Calculated properties

## antipolar Pbca phase of Hf0.5Zr0.5O2 with 6.25% Sn substitution on the cation sublattice, clamped to the polar phase's (001) plane at -2% biaxial strain, in its own lowest orientation, one quasi-random Hf15Zr15Sn2O64 cell
r²SCAN+rVV10 results
effective coordination number around Sn: 6.8
average bond distance of Sn to its bonded neighbors: 2.131 Å
effective coordination number around Hf: 6.8
average bond distance of Hf to its bonded neighbors: 2.137 Å
effective coordination number around Zr: 6.8
average bond distance of Zr to its bonded neighbors: 2.149 Å